[RPBE] BNbC2 in P63mc: mean atomic volume = 11 Å³/atom
[GFN1-xTB (tight binding)] GaB5N3P3 in P3m1, trigonal: mean atomic volume = 10 Å³/atom
[DFT (LDA)] SnTiTe4 in P-3m1, at 3 GPa: mean atomic volume = 26 Å³/atom
[DFT-PBEsol] Pb4Zr2Sb2O13 in Imm2, at 6 GPa: mean atomic volume = 14 Å³/atom
[DFT-PBE] TiGeSi2N4O2 in P1, triclinic, -1% strain applied along the [010] axis: mean atomic volume = 14 Å³/atom
[CHGNet 0.3.0+D3(BJ) (machine-learned potential)] FeSi-type RuSi in P213, cubic, +1.5% strain applied along the [001] axis: mean atomic volume = 13 Å³/atom
[DFT-r2SCAN] ordered Al0.125In0.125Ga0.75Sb in F-43m, cubic: mean atomic volume = 30 Å³/atom
[GFN1-xTB (tight binding)] ordered In0.5Al0.25Ga0.25N in Pm, monoclinic: mean atomic volume = 15 Å³/atom